Within r2SCAN, La2NiRh3Ga4 (P-4m2) is found to have an electrons per atom (filled shells, La 5d) of 2.0, a band centre from the Fermi level (filled shells, La 5d) of -2.74 eV, an electrons per atom (filled shells, La 4f) of 0.2, a band centre from the Fermi level (filled shells, La 4f) of -1.85 eV, an electrons per atom (filled shells, Ni 3d) of 8.9 and a band centre from the Fermi level (filled shells, Ni 3d) of -1.94 eV. Within r2SCAN+rVV10, C10H10F6N2PPd (P-1) is found to have an electrons per atom (filled shells, N 2p) of 3.6, a band centre from the valence band top (filled shells, N 2p) of -5.61 eV, an electrons per atom (filled shells, H 1s) of 0.6, a band centre from the valence band top (filled shells, H 1s) of -6.61 eV, an electrons per atom (filled shells, Pd 4d) of 8.9 and a band centre from the valence band top (filled shells, Pd 4d) of -1.92 eV.